Simulation summary

## a-InGaZnO<sub>4</sub> (low density, 5.53 g/cc), O atom (bonded to 1 In, 1 Ga and 2 Zn; to 1 In, 1 Ga and 1 Zn without the defect; 2.58 Å from the defect) at an O vacancy (charge 0; the missing O was bonded to 1 In, 1 Ga and 1 Zn; nearest metals Ga at 1.6 Å, In at 1.8 Å, Zn at 1.9 Å, Zn at 3.1 Å and Zn at 3.1 Å)
LAK on r²SCAN geometries results
remark: such values missed their lab check; a learned potential made the glass; includes a lasting rearrangement of the glass
¹⁷O C_Q: 5.86 MHz